DFT results

With r²SCAN+U, we obtain for rhombohedral SrMn(CO3)2 [No. 148] a maximum sphere-projected spin moment of 4.29 Bohr magnetons. With r2SCAN, we obtain for Mn3P4 [C2/m] a net spin moment of 0.0 μB/atom. With r2SCAN, we obtain for cubic Ba12Au6Bi [No. 204] a Vzz(Ba) of 3.88 ×10²¹ V/m², an EFG asymmetry parameter η at the Ba site of 0.48, an absolute value of the nuclear quadrupole coupling constant of barium of 22.1 MHz, a frequency of the uppermost Ba NQR line of 11.5 MHz and a Vzz(Bi) of 0.00 ×10²¹ V/m². Calculations on C30H32N6NiO4P2S4 [P-1] with r²SCAN+rVV10 yield a number of 2p electrons per nitrogen atom in filled states of 3.1, a nitrogen 2p band centre (filled states only, valence band top at zero) of -5.44 eV, a number of 1s electrons per hydrogen atom in filled states of 0.7, a hydrogen 1s band centre (filled states only, valence band top at zero) of -6.40 eV, a number of 3d electrons per nickel atom in filled states of 8.4 and a nickel 3d band centre (filled states only, valence band top at zero) of -2.06 eV. Calculations on monoclinic W3O8 [No. 13] with r²SCAN+U yield a formation enthalpy of -2.1 eV/atom. As measured, W3O8 (monoclinic) has a formation enthalpy of -2274 kJ/mol (298 K). Calculations on monoclinic Sr2PtRuO6 [No. 12] with r2SCAN yield a ⟨μ_spin(Pt)⟩ including induced moments of 0.61 Bohr magnetons and a ⟨μ_spin(Ru)⟩ including induced moments of 2.6 Bohr magnetons. With r2SCAN, we obtain for monoclinic Ca8Mg2Zn [No. 12] a CIE 1976 lightness of 84, an a* value of 3, a b* coordinate in CIELAB colour space of 9 and a CIELAB chroma C* of 9. With r²SCAN+rVV10, we obtain for TlBaPS4 [P21/m] a band gap pressure coefficient of -96.5 meV/GPa, a calculated V(dE_g/dV) of 2.01 eV, a calculated volume deformation potential of the minimum direct band gap of 1.65 eV and a bulk modulus of 20.9 GPa.